Calculated properties

an O dangling bond (backed by one Si) with added H near the interface of amorphous SiO2 on monolayer MoS2, 0.5 Å into the amorphous SiO2 from interface 1
functional: HSE06+D3(BJ)
remark: one site in one model; includes a wider rearrangement of the stack; a lower structure may be missing; this method missed its lab check
binding energy (positive if bound) relative to interstitial H 5.1 Å into the amorphous SiO2 (Fermi level at the VBM of monolayer MoS2): 1.25 eV
binding energy (positive if bound) relative to interstitial H 5.1 Å into the amorphous SiO2 (Fermi level at mid-gap of monolayer MoS2): 3.37 eV